InGaAlAs3 in Imm2 was studied in DFT (PBE), where its theoretical Eg^dir equals 0.282 eV.
A nanosheet of CdI2-type HfSe2 (number of layers: 1) was studied in PBE+D3(BJ), where its electron affinity χ equals 4.95 eV.
Within DFT (PBE), a nanosheet of Nb3HfS8 in P-3m1 (number of layers: 1) (remark: doubtful: it includes the strain energy of another functional's geometry) is found to have a ΔHf of -1.20 eV/atom.
Within RPBE, the (001) surface of rock-salt TiN in Fm-3m (8.5 Å film) is found to have a density of states N(E) averaged over approximately EF ± 0.2 eV of 0.530 states/eV per atom.
A (100) slab of gamma′-AlCu3 (slab thickness = 8.5 Å) was studied in DFT (PBE), where its density of states N(E) averaged over approximately EF ± 0.2 eV equals 0.376 states/eV per atom.
Within MS2, F_O (site 3 of 4) in a sheet of GaCuO2 (25% F doping) (remark: doubtful) is found to have an E_vac − EF of 4.93 eV.
A (10-10) slab of wurtzite GaP in P6_3mc (slab thickness = 13.2 Å) was studied in HSE06@PBE, where its electron affinity χ equals 3.61 eV. Experimentally, GaP (cubic, F-43m) has an electron affinity of 4 eV.
A (001) slab of NaO3Br in P2_13 (slab thickness = 13.3 Å) was studied in DFT-LDA, where its ionisation energy equals 7.08 eV.
Within DFT (PBEsol), Zn3CdO4 in P3m1 is found to have a unit cell dimension a of 3.291 Å and a lattice constant c of 10.87 Å.
Within rSCAN, a nanosheet of GaInSSe in R3m (number of layers: 1) (remark: doubtful) is found to have an electron affinity χ of 4.38 eV.
Within DFT (PBE), Cl_Br^{0} in a sheet of Ti2N2ClBr (supercell size: 24 atoms) (remark: doubtful) is found to have an electron affinity χ of 5.71 eV.
N_O in scheelite-type MoCaO4 in I4_1/a (6.25% N doping) was studied in DFT (PBE), where its total magnetic moment per cell equals 1 μ_B and its highest spin magnetic moment among all atomic sites equals 0.473 μ_B.
The (0001) surface of corundum-type In2O3 in R-3c (9.8 Å film) was studied in r2SCAN meta-GGA, where its theoretical Eg^dir equals 1.919 eV. As measured, bulk In2O3 (Ia-3) has a band gap of 2.89 eV.
In substituting for Bi (site 1 of 3) in PtBi2 in P31m (1 in 18) was studied in DFT (PBE), where its density of states N(E) averaged over approximately EF ± 0.4 eV equals 0.437 states/eV per atom.
PtTiTe4 in C2/m was studied in PBE+D3(BJ), where its avg. distance from Pt to its 6 NNs equals 2.723 Å and its avg. distance from Ti to its 6 NNs equals 2.749 Å.
Within PBE+D4, a neutral Mg interstitial in MgCd3S4 in Amm2 (32-atom cell, from the pure elements) (remark: doubtful: it includes the strain energy of another functional's geometry) is found to have a defect formation energy of 1.20 eV.
Within r2SCAN meta-GGA, Cu_Ni in NiSi in Pmmn (on 1 of 16 sublattice sites) is found to have a lattice constant c of 4.681 Å, an average bond length at the dopant site (10 nearest neighbors) of 2.501 Å and a relative variation of the volume per atom of 0.645 %.
PdPb4 in Ccce was studied in DFT (PBEsol) (remark: doubtful: the average over energy may be far from the value at the Fermi level itself, and can even change the other way), where its density of states N(E) averaged over approximately EF ± 0.4 eV equals 0.497 states/eV per atom.
Within MACE-MPA-0 (machine-learned potential), GaInNAs in P3m1 is found to have a volume per atom of 19.5 A^3/atom.
Within DFT (PBEsol), a (010) slab of NiPdCs4Sb4 in C2/m (slab thickness = 7.6 Å) (remark: doubtful: the cells may differ in a second way, such as a distortion that only some of them made, so their differences needn't come from the stated change) is found to have a surface energy per unit area of 0.14 J/m2.
Ga_Al (next to 8 Al, 1 Nb, 1 Ti and 2 W) in Al12W2NbTi in Fmmm (on 1 of 24 sublattice sites) was studied in DFT-LDA, where its density of states N(E) averaged over approximately EF ± 0.4 eV equals 0.327 states/eV per atom.
Within RPBE, a (11-20) slab of CuTa in R-3m (slab thickness = 6.9 Å) (remark: doubtful) is found to have a density of states N(E) averaged over approximately EF ± 0.2 eV of 0.813 states/eV per atom.
Within DFT (PBEsol), In_Al (14-fold site) in Al4Cu3Ni in P4/mmm (25% In doping) is found to have a unit cell dimension a of 3.023 Å, a lattice constant c of 11.76 Å, an average bond length at the dopant site (14 nearest neighbors) of 2.878 Å and a relative variation of the volume per atom of 6.928 %.
A neutral Ge-on-Te antisite (site 3 of 3) in Ge4STe3 in Pm (32-atom cell, from the pure elements) was studied in DFT-LDA (remark: doubtful: it includes the strain energy of another functional's geometry), where its defect formation energy equals 1.59 eV.